interface between Si₄O₅N₂ and Si(001), Si dangling bond (backed by three Si, a centre of the Pb family) with N in place of the Si near the interface, in the silicon, 0.9 Å away from interface 1 by HSE (remark: one site in one model; shallow levels aren't counted) → stable charge q for EV ≤ EF ≤ EC of Si 0.00 e
regular Si-Si bond with added H and OH near the interface of nitrided SiO2 on Si(001), in the silicon, 1.2 Å away from interface 1 by TASK (remark: one site in one model; shallow levels aren't counted; a lower structure may be missing) → stable charge q for EV ≤ EF ≤ EC of Si 0.00 e